Calculated properties

Q: What does HSE06 give for Na₃Ag₂Cl₆ in R3̄m?
A: The sizes of the largest moments within atomic spheres (Cl) is 0.23 μB and the sizes of the largest moments within atomic spheres (Ag) is 0.20 μB.

Q: What does HSE06 give for Ti₂OF₅ in P3₂21?
A: The sizes of the largest moments within atomic spheres (Ti) is 0.38 μB and the sizes of the largest moments within atomic spheres (O) is 0.14 μB.